First-principles data

When a film, in (11-20) orientation, of Hf (thickness of about 10 Å, with substitution of the outermost Hf by Sc) is calculated with DFT (PBE), the density of states within about 0.2 eV of the Fermi energy is 0.871 states/eV per atom.
We ran DFT (PBEsol) on ZrN in P63/mmc and found that its heat of formation is -1.60 eV atom⁻¹. In experiments on ZrN (cubic, Fm-3m), the formation enthalpy is -366 kJ/mol.
When Sr2ZrSnO6 in P4/mbm is calculated with DFT (PBEsol) (remark: doubtful), the hole effective mass mh* harmonically averaged over directions is 2.294 m₀.
When a NiCu2(100) slab in Immm (5.0 Å thick film) is calculated with DFT (PBEsol), the mean distance to the closest neighbouring atom is 2.408 angstrom, the film thickness (nucleus to nucleus) is 3.617 angstrom and the minimum interatomic distance is 2.374 angstrom.
When ordered K2Se1.5S1.5 in P1 is calculated with r2SCAN+D3(BJ), the highest zone-center phonon frequency of the computed cell is 457.7 cm⁻¹ and the K2S3–K2Se3 mixing energy (Cmc21 endmembers as reference) is 26.66 meV atom⁻¹.
We ran MACE-MPA-0 (machine-learned potential) on a neutral missing Si atom (site 2 of 2) in PdNiSi2 in Pmn21 (32-atom supercell, referenced to the pure elements) and found that its E_f is 1.39 eV.
We ran DFT (PBE) on a neutral Cu interstitial in HfSSe in P3m1 (27-atom host supercell) (remark: doubtful) and found that its net μ_spin per cell is 0.000 μ_B and its highest spin magnetic moment among all atomic sites is 0.000 μ_B.
When a rock-salt ZrC(001) slab in Fm-3m (9.4 Å thick film) is calculated with WC (remark: doubtful: it includes the strain energy of another functional's geometry), the surface formation energy is 1.86 J m⁻². Measurements on ZrC (Fm-3m) find a mean surface energy of 0.9 J/m².
When AgCrSeTe in R3m is calculated with PET-OMat-S (machine-learned potential), the shear modulus (VRH average) is 4.01 GPa, the Young's modulus E in the Hill approximation is 11.65 GPa, the stiffness matrix element C11 is 56.29 GPa, the stiffness matrix element C12 is 46.85 GPa, the stiffness matrix element C13 is 34.22 GPa and the stiffness matrix element C33 is 47.81 GPa.
We ran HSE06@PBE on a β-InGaO3(100) slab (12.9 Å thick film) (remark: doubtful: differences from other cells or methods may come from unequal k-meshes, smearings or other settings) and found that its computed minimum direct band gap is 3.191 eV. Measurements on bulk InGaO3 (β-Ga2O3 type, C2/m) find a band gap of 3.3 eV (approximate).
When a LiNbO3-type MgSiO3(11-20) slab (7.3 Å thick film) is calculated with DFT (PBEsol), the IP is 6.62 eV.
When a substitutional Ni impurity at the Ti site in BaTiO3 in Amm2 (25% Ni-doped, under +1% (001) epitaxial strain) is calculated with HSE06 hybrid DFT (remark: doubtful), the computed widest band gap in the vicinity of the Fermi level is 1.408 eV. In the lab, undoped BaTiO3 (tetragonal, P4mm) shows a band gap of 3.3 eV.
When Si2CGe in Cm is calculated with AM05, the density of states within about 0.4 eV of the Fermi energy is 0.130 states/eV per atom.
When SrGaGe in P-6m2 is calculated with r2SCAN meta-GGA, the crystallographic density Dx is 5.131 g/cm3 and the mean distance to the closest neighbouring atom is 2.780 angstrom.
When a substitutional Sn impurity at the Al site in Ti4AlC2Sb in P-6m2 (1 out of 4) is calculated with DFT (PBEsol), the density of states within about 0.4 eV of the Fermi energy is 0.505 states/eV per atom.
When a neutral missing Y atom in Sc4YN5 in C2/m (50-atom supercell, referenced to the pure elements) is calculated with r2SCAN+D3(BJ) (remark: doubtful: it includes the strain energy of another functional's geometry), the E_f is 9.56 eV.
When O substituting for N in HfZrN2 in P-6m2 (under -1.2% of biaxial strain in the (0001) plane, 25% O) is calculated with DFT (PBEsol), the a is 3.104 angstrom, the cell length c is 5.499 angstrom, the average nearest-neighbor distance at the 6-coordinate dopant site is 2.302 angstrom and the ΔV_atom/V_atom is 0.976 %.
We ran PBE+D3(BJ) on AuHg3SO in Pmm2 (remark: doubtful) and found that its density of states within about 0.4 eV of the Fermi energy is 0.370 states/eV per atom.
We ran DFT (PBEsol) on Y7InO12 in Pm and found that its computed band gap Eg is 2.90 eV.
When a Sc2In(10-10) slab in P63/mmc (4.3 Å thick film) is calculated with PET-MAD-S 1.6 (machine-learned potential), the surface formation energy is 1.39 J m⁻².
We ran DFT (PBEsol) on a substitutional P impurity at the C site (site 5 of 7) in Sn2Si6C7Ge in P3m1 (dopant: P, 4.76%) and found that its a is 3.295 angstrom, its cell length c is 22.16 angstrom, its average nearest-neighbor distance at the 4-coordinate dopant site is 2.232 angstrom and its ΔV_atom/V_atom is 2.418 %.
When the (0001) surface of hcp Ni in P63/mmc (10.2 Å film) is calculated with PET-OMat-S (machine-learned potential), the surface formation energy is 1.95 J m⁻². In experiments on Ni (Fm-3m), the mean surface energy is 2.28 J/m² (solid-vapor surface).
We ran PET-OMAD-S (machine-learned potential) on a NbP(110) slab in I41md (7.0 Å thick film) and found that its surface formation energy is 2.39 J m⁻².
We ran PW91 on a film, in (11-20) orientation, of TaC (thickness of about 8 Å, with substitution of the outermost Ta by Nb) (remark: doubtful) and found that its density of states within about 0.2 eV of the Fermi energy is 0.396 states/eV per atom.
When a TiWC2(11-20) slab in R-3m (9.1 Å thick film) is calculated with DFT-LDA, the mean distance to the closest neighbouring atom is 2.078 angstrom, the film thickness (nucleus to nucleus) is 7.669 angstrom and the minimum interatomic distance is 2.004 angstrom.
When a Zr2Si(101) slab in I4/mcm (6.2 Å thick film) is calculated with vdW-DF-cx, the vacuum work function is 2.97 eV.
We ran DFT-LDA on the (11-20) surface of GaAlNP in P3m1 (3.5 Å film) (remark: doubtful: it includes the strain energy of another functional's geometry) and found that its surface formation energy is 0.57 J m⁻².
We ran HSE06 hybrid DFT on Ca2Ti2MnO8 in C2/m and found that its computed band gap Eg is 4.09 eV.
When ScGaO3 in Pnma is calculated with CHGNet 0.3.0 (machine-learned potential), the cell volume per atom is 10.4 Å³ per atom.
When a substitutional Ga atom in Li in P-3m1 (1 out of 72) is calculated with DFT (PBEsol), the density of states within about 0.4 eV of the Fermi energy is 0.460 states/eV per atom.
When WAlN2 in P3m1 is calculated with DFT (PBEsol), the ΘD (elastic) is 507.1 K.
We ran r2SCAN meta-GGA on Ag3Zn3Ga2 in Amm2 and found that its density of states within about 0.4 eV of the Fermi energy is 0.245 states/eV per atom.